First-principles data

We ran PET-OMAD-S+D3(BJ) (machine-learned potential) on In2B4N3P3 in Amm2, no. 38 (pressure: 8 GPa) and found that its volume is 12.3 Å³/atom.
When tetragonal BaTiO3 (-1.2% [001] uniaxial strain) is calculated with rigid-ion Morse (force field) (remark: doubtful), the energy relative to the unstrained cell is 0.775 meV/atom and the uniaxial stress, positive in tension is -1.647 GPa.
When BaPbSn2O6 in P4/mmm, no. 123 is calculated with PBE, the formation energy is -1.77 eV/atom.
When Ca2FeMoBi4 in P-4m2, no. 115 (pressure: 6 GPa) is calculated with PBE, the lattice constant a is 4.324 Å, the lattice constant c is 10.26 Å, the density is 9.239 g/cm³, the mean distance to the nearest neighbour is 2.948 Å, the shortest distance from Mo to its first shell of neighbours is 2.778 Å and the longest distance from Mo to its first shell of neighbours is 3.058 Å.
When TaSTe in P-6m2, no. 187 is calculated with LDA, the density of states within about 0.2 eV of the Fermi level is 1.096 states/eV per atom.
When SnSSe in P2/m, no. 10 (+1% [001] uniaxial strain) is calculated with PBE+D3(BJ), the energy relative to the unstrained cell is 0.725 meV/atom and the uniaxial stress, positive in tension is 0.978 GPa.
When YSc4AlN6 in P4mm, no. 99 (ε_biax = +2% in the (001) plane) is calculated with vdW-DF-C09, the computed band gap is 0.00 eV.
We ran PBEsol on Ag2Cl3 in R-3c, no. 167 and found that its volume is 21.9 Å³/atom.